Simulation summary

La<sub>4</sub>AgIn<sub>12</sub> (Im-3m) / r²SCAN / La 5d orbital occupancy per atom: 2.4 / occupied La 5d band center relative to the Fermi level: -2.17 eV / La 4f orbital occupancy per atom: 0.1 / occupied La 4f band center relative to the Fermi level: -1.15 eV / Ag 4d orbital occupancy per atom: 9.7 / occupied Ag 4d band center relative to the Fermi level: -5.52 eV
PuI<sub>2</sub>F (R3m) / r2SCAN+rVV10 / F 2p orbital occupancy per atom: 5.5 / fluorine 2p band centre (filled states only, valence band top at zero): -6.37 eV
C<sub>13</sub>H<sub>14</sub>Cl<sub>2</sub>CoN<sub>2</sub> (Imm2) / r2SCAN+rVV10 / C 2p orbital occupancy per atom: 2.8 / carbon 2p band centre (filled states only, valence band top at zero): -4.92 eV / Cl 3p orbital occupancy per atom: 5.6 / chlorine 3p band centre (filled states only, valence band top at zero): -2.56 eV
orthorhombic MnNiGe / r²SCAN / Mn 3d orbital occupancy per atom: 5.7 / occupied Mn 3d band center relative to the Fermi level: -3.00 eV / Ni 3d orbital occupancy per atom: 8.9 / occupied Ni 3d band center relative to the Fermi level: -2.34 eV / Ge 4s orbital occupancy per atom: 1.5 / occupied Ge 4s band center relative to the Fermi level: -9.86 eV
HgGa2TeSe3 (P1) / r2SCAN+rVV10 / Hg 5d orbital occupancy per atom: 10 / mercury 5d band centre (filled states only, valence band top at zero): -6.58 eV / Ga 4s orbital occupancy per atom: 1.1 / gallium 4s band centre (filled states only, valence band top at zero): -7.09 eV / Ga 4p orbital occupancy per atom: 1.8 / Te 5s orbital occupancy per atom: 1.7
KPbBeBr5 (C2/c) / r2SCAN+rVV10 / K 3p orbital occupancy per atom: 6.0 / potassium 3p band centre (filled states only, valence band top at zero): -12.60 eV / Pb 6s orbital occupancy per atom: 2.0 / lead 6s band centre (filled states only, valence band top at zero): -6.54 eV / Pb 6p orbital occupancy per atom: 1.4 / Br 4p orbital occupancy per atom: 5.4
Pt<sub>2</sub>AlO<sub>6</sub> (Pnnm) / r²SCAN / Pt 5d orbital occupancy per atom: 7.5 / occupied Pt 5d band center relative to the Fermi level: -4.38 eV / Al 3p orbital occupancy per atom: 0.6 / occupied Al 3p band center relative to the Fermi level: -5.37 eV / O 2p orbital occupancy per atom: 4.9 / occupied O 2p band center relative to the Fermi level: -4.14 eV
CsRbCdH<sub>4</sub> (Cmcm) / r²SCAN / H 1s orbital occupancy per atom: 1.6 / hydrogen 1s band centre (filled states only, valence band top at zero): -1.07 eV
CeMnGe (P4/nmm) / r²SCAN / Ce 5d orbital occupancy per atom: 2.2 / occupied Ce 5d band center relative to the Fermi level: -2.18 eV / Ce 4f orbital occupancy per atom: 1.2 / occupied Ce 4f band center relative to the Fermi level: -0.42 eV / Mn 3d orbital occupancy per atom: 5.5 / occupied Mn 3d band center relative to the Fermi level: -3.47 eV
CsAgSe<sub>4</sub> (P2<sub>1</sub>2<sub>1</sub>2<sub>1</sub>) / r2SCAN+rVV10 / Cs 5p orbital occupancy per atom: 6.0 / cesium 5p band centre (filled states only, valence band top at zero): -8.20 eV / Ag 4d orbital occupancy per atom: 9.8 / silver 4d band centre (filled states only, valence band top at zero): -3.46 eV / Se 4p orbital occupancy per atom: 4.4 / selenium 4p band centre (filled states only, valence band top at zero): -2.84 eV
PaP (Fm-3m) / r²SCAN / Pa 6d orbital occupancy per atom: 3.0 / Pa 5f orbital occupancy per atom: 1.6 / occupied Pa 5f band center relative to the Fermi level: -1.27 eV / P 3p orbital occupancy per atom: 3.3 / occupied P 3p band center relative to the Fermi level: -3.37 eV
Rb2TlAlCl6 (P21/c) / r2SCAN+rVV10 / Cl 3p orbital occupancy per atom: 5.6 / chlorine 3p band centre (filled states only, valence band top at zero): -1.79 eV
Sc<sub>3</sub>Cu<sub>4</sub>Ge<sub>2</sub>Si<sub>2</sub> (Immm) / r²SCAN / Ge 4p orbital occupancy per atom: 3.3 / occupied Ge 4p band center relative to the Fermi level: -3.14 eV / Si 3p orbital occupancy per atom: 3.5 / occupied Si 3p band center relative to the Fermi level: -3.54 eV
Hg(ClO<sub>4</sub>)<sub>2</sub>·6H<sub>2</sub>O (P-3m1) / r2SCAN+rVV10 / O 2p orbital occupancy per atom: 4.8 / oxygen 2p band centre (filled states only, valence band top at zero): -3.18 eV
Y<sub>2</sub>PtGe<sub>3</sub> (Fmmm) / r²SCAN / Y 4d orbital occupancy per atom: 2.0 / occupied Y 4d band center relative to the Fermi level: -2.75 eV / Pt 5d orbital occupancy per atom: 9.0 / occupied Pt 5d band center relative to the Fermi level: -4.08 eV / Ge 4s orbital occupancy per atom: 1.3 / occupied Ge 4s band center relative to the Fermi level: -9.75 eV
Sc<sub>2</sub>HfAs<sub>3</sub> (I4/mmm) / r²SCAN / Sc 3d orbital occupancy per atom: 1.8 / occupied Sc 3d band center relative to the Fermi level: -3.06 eV / Hf 5d orbital occupancy per atom: 3.0 / As 4s orbital occupancy per atom: 1.5 / occupied As 4s band center relative to the Fermi level: -11.59 eV / As 4p orbital occupancy per atom: 4.0
rock-salt SrO (Fm-3m) / r²SCAN / O 2p orbital occupancy per atom: 5.4 / oxygen 2p band centre (filled states only, valence band top at zero): -0.75 eV
BaUSi<sub>2</sub>O<sub>8</sub> (Cmcm) / r²SCAN / Si 3p orbital occupancy per atom: 0.9 / silicon 3p band centre (filled states only, valence band top at zero): -4.37 eV / O 2p orbital occupancy per atom: 4.9 / oxygen 2p band centre (filled states only, valence band top at zero): -2.33 eV
NaLiHfBr6 (#163) / r2SCAN+rVV10 / Hf 5d orbital occupancy per atom: 2.5 / Br 4p orbital occupancy per atom: 5.5 / bromine 4p band centre (filled states only, valence band top at zero): -1.46 eV
Ni<sub>21</sub>Ge<sub>2</sub>B<sub>6</sub> (Fm-3m) / r²SCAN / Ni 3d orbital occupancy per atom: 8.8 / occupied Ni 3d band center relative to the Fermi level: -2.26 eV / Ge 4s orbital occupancy per atom: 1.5 / occupied Ge 4s band center relative to the Fermi level: -9.79 eV / Ge 4p orbital occupancy per atom: 3.1 / occupied Ge 4p band center relative to the Fermi level: -4.68 eV
C<sub>18</sub>H<sub>28</sub>Cl<sub>4</sub>N<sub>4</sub>O<sub>10</sub>S<sub>2</sub>Zn (P-1) / r2SCAN+rVV10 / Cl 3p orbital occupancy per atom: 5.0 / chlorine 3p band centre (filled states only, valence band top at zero): -2.99 eV
Ni<sub>3</sub>Zn<sub>2</sub>Al<sub>8</sub> (Cmmm) / r²SCAN / Ni 3d orbital occupancy per atom: 8.9 / occupied Ni 3d band center relative to the Fermi level: -2.56 eV / Zn 3d orbital occupancy per atom: 9.9 / occupied Zn 3d band center relative to the Fermi level: -8.37 eV / Al 3p orbital occupancy per atom: 2.4 / occupied Al 3p band center relative to the Fermi level: -3.97 eV
CaInGa (P-6m2) / r²SCAN / Ga 4p orbital occupancy per atom: 2.6 / occupied Ga 4p band center relative to the Fermi level: -2.88 eV
Pb(VO)2(PO4)2 (P21/c) / r2SCAN+U / Pb 6s orbital occupancy per atom: 1.9 / lead 6s band centre (filled states only, valence band top at zero): -6.27 eV / Pb 6p orbital occupancy per atom: 0.7 / lead 6p band centre (filled states only, valence band top at zero): -4.67 eV / V 3d orbital occupancy per atom: 3.0 / vanadium 3d band centre (filled states only, valence band top at zero): -3.35 eV
V<sub>2</sub>RhPt<sub>8</sub> (C2/m) / r²SCAN / V 3d orbital occupancy per atom: 3.8 / occupied V 3d band center relative to the Fermi level: -2.43 eV / Rh 4d orbital occupancy per atom: 8.3 / occupied Rh 4d band center relative to the Fermi level: -2.44 eV / Pt 5d orbital occupancy per atom: 8.9 / occupied Pt 5d band center relative to the Fermi level: -3.79 eV
SrAlSiN3 (P21) / r²SCAN / Al 3p orbital occupancy per atom: 0.9 / aluminum 3p band centre (filled states only, valence band top at zero): -3.75 eV / Si 3p orbital occupancy per atom: 1.2 / silicon 3p band centre (filled states only, valence band top at zero): -4.62 eV / N 2p orbital occupancy per atom: 4.6 / nitrogen 2p band centre (filled states only, valence band top at zero): -2.89 eV
LaMg<sub>2</sub>PtSi (I4mm) / r²SCAN / La 5d orbital occupancy per atom: 2.2 / occupied La 5d band center relative to the Fermi level: -2.37 eV / La 4f orbital occupancy per atom: 0.2 / occupied La 4f band center relative to the Fermi level: -1.70 eV / Pt 5d orbital occupancy per atom: 9.2 / occupied Pt 5d band center relative to the Fermi level: -3.33 eV
Ta<sub>5</sub>B<sub>2</sub>P (I4/mcm) / r²SCAN / Ta 5d orbital occupancy per atom: 4.0 / occupied Ta 5d band center relative to the Fermi level: -3.03 eV / B 2p orbital occupancy per atom: 2.6 / occupied B 2p band center relative to the Fermi level: -4.04 eV / P 3p orbital occupancy per atom: 3.5 / occupied P 3p band center relative to the Fermi level: -5.61 eV
Li<sub>3</sub>CuNp<sub>2</sub>Se<sub>6</sub> (C2/m) / r²SCAN / Cu 3d orbital occupancy per atom: 9.8 / copper 3d band centre (filled states only, valence band top at zero): -1.23 eV / Np 6d orbital occupancy per atom: 2.3 / Np 5f orbital occupancy per atom: 3.9 / neptunium 5f band centre (filled states only, valence band top at zero): -1.29 eV / Se 4p orbital occupancy per atom: 4.7
C<sub>6</sub>H<sub>34</sub>B<sub>20</sub>N<sub>2</sub>O<sub>2</sub> (P-1) / r2SCAN+rVV10 / C 2p orbital occupancy per atom: 2.8 / carbon 2p band centre (filled states only, valence band top at zero): -4.73 eV / H 1s orbital occupancy per atom: 0.7 / hydrogen 1s band centre (filled states only, valence band top at zero): -4.12 eV / B 2p orbital occupancy per atom: 2.3 / boron 2p band centre (filled states only, valence band top at zero): -3.16 eV
ordered LaRh<sub>2</sub>Sn<sub>0.5</sub>Ge<sub>1.5</sub> (P-4m2) / r²SCAN / Ge 4p orbital occupancy per atom: 2.7 / occupied Ge 4p band center relative to the Fermi level: -3.40 eV
Sc<sub>3</sub>PdSn<sub>3</sub> (C2/m) / r²SCAN / Sc 3d orbital occupancy per atom: 1.8 / occupied Sc 3d band center relative to the Fermi level: -1.65 eV / Pd 4d orbital occupancy per atom: 9.3 / occupied Pd 4d band center relative to the Fermi level: -3.62 eV / Sn 5s orbital occupancy per atom: 1.4 / occupied Sn 5s band center relative to the Fermi level: -7.81 eV